Calculated properties

Crystal; System; Theory; Remark; Result
hydrogen interstitial in low-density a-InGaZnO₄ with a density of 5.53 g cm⁻³; -; HSE06; "a learned potential made the glass; not checked against measurements; in r2SCAN it would probably ionise first at some sites"; σ of the lowest single-hop Em over sites (H transfer from metal to metal, charge -1) 0.33 eV
gallium phosphide (GaP); defect pair of a S atom occupying a P lattice site and a N atom occupying a P lattice site, charge 0, spin 1/2, about Cs symmetry, nucleus: Ga with 1 N at 2.03 Å and 3 P at 2.39 to 2.42 Å, 3.28 Å from the atom with the most spin, mean of 2 alike; HSE06; "this charge is never the stable one; rough, as it's sensitive to the k-mesh; the isotropic part lacks core polarization"; "isotropic hyperfine parameter a(⁶⁹Ga) 109 MHz; anisotropic part (A∥ − a_iso)/2 of the ⁶⁹Ga hyperfine interaction 4.23 MHz"
clean ruthenium (0001) surface; ordered monolayer of the phosphonic acid C18H39O3P (R-PO(OH)2 → RPO3* + H2, R = octadecyl); r2SCAN+rVV10 on rev-vdW-DF2 geometries; "not checked against measurements; a small difference, which magnifies errors"; "ΔE_rxn per additional molecule for a coverage change from 3.17 to 3.97 nm⁻² (exothermic if negative) -4.2 eV; ΔE_rxn per additional molecule for a coverage change from 3.97 to 4.54 nm⁻² (exothermic if negative) -4.0 eV"
monoclinic gallium oxide; defect pair of a Hf atom occupying a Ga lattice site and a Fe atom occupying a Ga lattice site, charge +1, spin 5/2, on the Ga site with 6 O at a mean 2.00 Å and the Ga site with 6 O at a mean 2.00 Å, about C1 symmetry, nucleus: Fe with 6 O at 1.92 to 2.18 Å, part of the defect and with the most spin; HSE06; "transition-metal guests' couplings missed their lab check; the orbital term is left out, and may be large"; "A_iso(⁵⁷Fe) -20.9 MHz; axial component T of the ⁵⁷Fe hyperfine tensor (A∥ = a_iso + 2T) 0.08 MHz"